DFT-PBEsol gives AgAlSSe in I2<sub>1</sub>2<sub>1</sub>2<sub>1</sub> (1 + 1 superlattice) an average nearest-neighbor distance around Se (CN = 4) of 2.506 Å.
DFT-PBE gives Cd<sub>2</sub>SSeTeZn in Pmm2 (1 + 1 superlattice) an average nearest-neighbor distance around Se (CN = 4) of 2.641 Å.
DFT-PBE gives Cu<sub>2</sub>MnS<sub>2</sub>Se<sub>2</sub>Sn in Fmm2 (1 + 1 superlattice) an average nearest-neighbor distance around Se (CN = 4) of 2.511 Å.
DFT-PBE gives Cd<sub>3</sub>S<sub>2</sub>Se<sub>2</sub>Zn in Pm an average nearest-neighbor distance around Se (CN = 4) of 2.609 Å.
DFT-PBEsol predicts that orthorhombic Cd2Hg2SeSTe2 in Pmm2 (1/1 SL) has an average nearest-neighbor distance around Se (CN = 4) of 2.677 Å.